First-principles data

formula; symmetry; system; method; N(E) within ~0.4 eV of EF [states/eV per atom]
Ge₃NiPt₃Si; Pm, #6; Pd-for-Pt substitution (next to 4 Ge, 4 Pt and 2 Si), x_Pd = 8.33%; r2SCAN+rVV10; 0.294